PBEsol gives a 3-atom In cluster on Si(111), with one H on each top Si atom (lowest form found, unreacted with the surface) (remark: the same calculation in r2SCAN+rVV10 missed its lab check; rests on an intact structure that is metastable against reacting with the surface) an energy released per atom when isolated adatoms aggregate into the cluster (positive if exothermic) of 0.34 eV, a detachment energy of one atom to an isolated adatom of 0.77 eV and a per-atom atomization energy of the supported cluster, to free atoms and the bare surface of 1.43 eV.
PBEsol gives a 5-atom Au cluster on TiN(111), with a full layer of O in the places of the next N (lowest form found, unreacted with the surface) (remark: the same calculation in r2SCAN+rVV10 missed its lab check; a larger cell may hold a lower, longer shape; rests on an intact structure that is metastable against reacting with the surface; an idealized termination) an energy released per atom when isolated adatoms aggregate into the cluster (positive if exothermic) of 1.75 eV, a detachment energy of one atom to an isolated adatom of 2.60 eV and an energy cost of dividing into two surface-bound clusters with 3 and 2 atoms of 1.93 eV.